Simulation summary

Task: estimate the HSE06+D3(BJ) result for a Pb atom occupying an In lattice site ($\mathrm{Pb_{In}}$) (site 3 of 3) in In$_{3}$GaSe$_{4}$ (Cm) (1 of 12 replaced).
Answer: computed widest gap near the Fermi level 0.227 eV and computed gap between filled and empty levels 0.000 eV

Q: What does PBEsol give for a neutral vacant Br site ($\mathrm{Va_{Br}}$) (next to 1 Sc) in KNa$_{2}$ScBr$_{6}$ (R3) (40-atom supercell, elemental reference states)?
A: The defect formation energy is 3.57 eV.

Q: What does rev-vdW-DF2 give for the (010) surface of CaPtSi (Pnma) (6.5 Å film)?
A: The surface energy is 1.24 J/m2.

Task: estimate the HISS result for a Ge atom occupying an O lattice site ($\mathrm{Ge_{O}}$) in cupric oxide (P4$_{2}$/mmc) (1 of 16 replaced).
Answer: density of states within about 0.4 eV of the Fermi level 0.316 states/eV per atom

Task: estimate the r²SCAN result for a (100)-oriented surface of Zr$_{2}$ZnIn (I4/mmm) (10.8 Å thin film).
Answer: surface energy 1.51 J/m2

Task: estimate the r²SCAN result for neutral Nb on the Ta site ($\mathrm{Nb_{Ta}}$) in TaNbCN (P6$_{3}$mc) (32-atom host supercell).
Answer: mean outward shift of the defect site's first shell of neighbours 0.022 Å and largest shift of a host atom 0.028 Å

Task: estimate the OFR2 result for Sc2Ir3Ga (P-3m1) (remark: doubtful: it includes the strain energy of another functional's geometry).
Answer: energy of formation -0.89 eV/atom

Task: estimate the r²SCAN result for V6Fe7 (R-3m) (remark: doubtful).
Answer: computed band gap 0.00 eV